When a P$\bar{6}$2m Pd$_{2}$Ge(10$\bar{1}$0)/Fm$\bar{3}$m CaF$_{2}$(111) stack is calculated with r2SCAN+rVV10 with HSE06 band edges (remark: this method failed a lab check: a barrier's change between two metals on one substrate), the n-type Schottky barrier is 4.05 eV and the p-type Schottky barrier is 5.44 eV. We ran r2SCAN+rVV10 on a film of CuAu(101) on ZnO(11$\bar{2}$0) (wurtzite type) (remark: this method failed a lab check: a work of adhesion's change between two substrates) and found that its reversible work per unit area to separate the interface into two free surfaces is 1.22 J m-2, its metal–substrate work of adhesion W$_{a}$ (not exceeding 2σ_metal) is 1.22 J m-2 and its contact angle θ is 98 degrees. When tungsten containing dissolved vanadium at 850 kelvin is calculated with DFT (r2SCAN), the GB segregation free energy is -0.044 eV, the ΔE$_{seg}$ (deepest site) is -0.051 eV and the solute relaxation volume is -2.606 Å3. When a Fm$\bar{3}$m Pt(100)/P2$_{1}$2$_{1}$2$_{1}$ BaSiO$_{3}$(001) junction is calculated with r2SCAN+rVV10, the minimum interfacial distance is 2.10 angstrom and the dipole-induced potential shift at the interface is 2.64 eV. When a Cmcm YGe(001)/Pmc2$_{1}$ InGaN$_{2}$(010) [wurtzite (10-10)] stack is calculated with r2SCAN+rVV10 with HSE06 band edges (remark: this method failed a lab check: a barrier's change between two metals on one substrate), the n-type Schottky barrier is -0.17 eV and the p-type Schottky barrier is 1.77 eV. We ran r2SCAN with HSE06 band edges on a Hf$_{5}$Ge$_{3}$/GaN(000$\bar{1}$) Schottky contact (remark: this method failed its lab check) and found that its n-type Schottky barrier is 0.95 eV and its p-type Schottky barrier is 2.20 eV. When a P$\bar{4}$m2 Si$_{3}$Ge(110) [diamond structure (100)]/C222$_{1}$ Y$_{3}$TaO$_{7}$(010) junction is calculated with r2SCAN+rVV10, the work per unit area to separate the interface into two free surfaces is 0.94 J m-2, the minimum interfacial distance is 1.65 angstrom and the dipole-induced potential shift at the interface is 0.81 eV. When an Im$\bar{3}$m Ta(100)/Cmce Ba$_{5}$Sb$_{4}$(100) stack is calculated with r2SCAN+rVV10 with HSE06 band edges (remark: this method failed a lab check: a barrier's change between two metals on one substrate), the n-type Schottky barrier is 0.22 eV and the p-type Schottky barrier is 0.49 eV.